Simulation summary

| crystal | space group | case | theory | result |
|---|---|---|---|---|
| NbW2Ir3 | P4/mmm | - | PBEsol | formation energy -0.38 eV atom⁻¹ |
| tetragonal InRuSc2 | P4/mmm, No. 123 | at p = 1.5 GPa | MS-B86bl | mean density of states in a window of roughly ±0.2 eV centred on EF 0.340 states/eV per atom; mean Fermi speed 5.729 10⁵ m/s |